Computed values

Calculations on SrBrCl (P-62m) with r2SCAN yield a rise of pressure for each kelvin at fixed volume and 300 K by r2SCAN of 3.01 MPa/K. Calculations on AuH3Mg3Ni2 (Pmmm, orthorhombic) with r2SCAN yield a rise of pressure for each kelvin at fixed volume and 300 K by r2SCAN of 5.26 MPa/K. Calculations on HgPbSr (P63mc, hexagonal) with r2SCAN yield a rise of pressure for each kelvin at fixed volume and 300 K by r2SCAN of 2.67 MPa/K. Calculations on 2H-CuInO2 (P63/mmc, hexagonal) with r2SCAN yield a rise of pressure for each kelvin at fixed volume and 300 K by r2SCAN of 1.64 MPa/K and a thermal expansion along the least expanding axis at 300 K by r2SCAN of 2.4 10⁻⁶/K. Calculations on BNZr2 (Cmcm, orthorhombic) with r2SCAN yield a rise of pressure for each kelvin at fixed volume and 300 K by r2SCAN of 3.51 MPa/K. Calculations on AlO4Ta (C2/m, monoclinic) with r2SCAN yield a rise of pressure for each kelvin at fixed volume and 300 K by r2SCAN of 2.00 MPa/K. Calculations on BiIO2Pb (Cmcm, orthorhombic) with r2SCAN yield a rise of pressure for each kelvin at fixed volume and 300 K by r2SCAN of 2.39 MPa/K and an adiabatic warming under pressure at 300 K by r2SCAN of 10.7 K/GPa.